Calculated properties

Compound	System	Method	Remark	Result
clean (0001) surface of ruthenium	reaction [C6H6N]* + Ru(cymene)(chd) → [C6H6N]Ru(cymene)* + chd (Ru(cymene)(chd) = (1,3-cyclohexadiene)(p-cymene)ruthenium) at a full inhibitor layer of aniline (bound by aniline → C6H6N* + ½ H2; 1.9 per nm²), less one molecule per cell,, slab cell with a surface area of 1.57 nm²	rev-vdW-DF2//r2SCAN+rVV10	not checked against measurements; from a constrained structure, not a true saddle	ETS − E(separated reactants) -0.45 eV
hydrogenated a-Si containing 10 atomic percent hydrogen (represented by H₁₂Si₁₀₈)	reaction Si-H + HF → Si-F + H2 of one molecule with one Si-H bond, at one 1.5 Å bond picked for a low product, with the attacked Si bonded to 1 H and 3 Si, and the leaving H to 1 Si	r2SCAN on r2SCAN+rVV10 geometries	barely checked against measurements; a learned potential made the glass; some cells of the glass have a lower form; probably about 0.2 eV too low, to judge by coupled cluster on molecules	energy of the activated complex relative to the free gas and the bare glass 1.23 eV
bare W(110)	reaction HfCp(NMe2)3 → C11H22HfN3* + H* (by C-H scission; HfCp(NMe2)3 = (cyclopentadienyl)tris(dimethylamido)hafnium) at a full inhibitor layer of hexafluoroacetylacetone (enol) (bound by Hhfac → C5HO2F6* + ½ H2; 2.0 per nm²), 1.48 nm² cell	rev-vdW-DF2//r2SCAN+rVV10	not checked against measurements	ETS − E(separated reactants) -0.27 eV; energy barrier with respect to the adsorbed state 0.55 eV; ΔETS = ETS(with inhibitor) − ETS(without inhibitor), best site on each surface 2.40 eV
a-Si₃N₄ with an areal density of 4.3 per nm² for NH₂ and 4.3 per nm² for NH	reaction RuCpEt(CO)2 → Ru(C5H5)Et(CO)* + CO (RuCpEt(CO)2 = dicarbonyl(cyclopentadienyl)(ethyl)ruthenium) at a full inhibitor layer of acetic acid (bound by AcOH + NH2* → C2H3O2* + NH3; 4.3 per nm²), less one molecule per cell,, slab cell with a surface area of 1.16 nm²	ωB97M-V//r2SCAN+rVV10	not checked against measurements; an unconfirmed saddle; its edge-sharing tetrahedra may be unusually reactive; one patch of a glass that a learned potential made; the slab has a lower form	ETS − E(separated reactants) 1.15 eV; energy barrier with respect to the adsorbed state 2.09 eV; ΔETS = ETS(with inhibitor) − ETS(without inhibitor), best site on each surface -0.01 eV